Calculated properties

Compound & Symmetry & Case & Functional & Remark & Surface energy [J/m2] \\
\hline
orthorhombic LaCo$_{2}$Ga$_{5}$(010) & Immm, orthorhombic & d$_{slab}$ = 10.2 Å & MS-B86bl & doubtful: it includes the strain energy of another functional's geometry & 1.3 \\